DFT results

According to PET-OMat-S (machine-learned potential), Cr3Se4 [P-1] (remark: doubtful) has an energy of formation of -0.49 eV per atom. At the BEEF-vdW level, Mo3Mn2 [P4/mmm] (remark: doubtful: it includes the strain energy of another functional's geometry) shows an energy of formation of 0.15 eV per atom. At the revTPSS level, NiRu7 [Fm-3m] (remark: doubtful: it includes the strain energy of another functional's geometry) shows an energy of formation of 0.15 eV per atom. At the HSE06 level, La2NiCu [P4/mmm] (remark: doubtful: it includes the strain energy of another functional's geometry) shows an energy of formation of -0.20 eV per atom. According to r2SCAN, CoPtGe8 [C222] has an energy of formation of 0.05 eV per atom. According to LDA, MnPd2Sn [Fm-3m] has an energy of formation of -0.27 eV per atom. According to PBEsol, Ni3Au2AgPb2 [Amm2] has an energy of formation of 0.20 eV per atom. At the PBEsol level, Cu3InS6 [Cmmm] shows an energy of formation of -0.10 eV per atom. According to PET-OMat-S (machine-learned potential), Zr3Ti3Sn2Pb [P-62m] has an energy of formation of -0.33 eV per atom. According to PBEsol+D3, Hg3TeSe2 [Cmc2_1] (remark: doubtful: it includes the strain energy of another functional's geometry) has an energy of formation of -0.13 eV per atom. According to RPA@r2SCAN, Ta2Sn [I4/mmm] has an energy of formation of -0.10 eV per atom. According to MACE-MPA-0 (machine-learned potential), Na4SeO5 [I4] has an energy of formation of -1.47 eV per atom.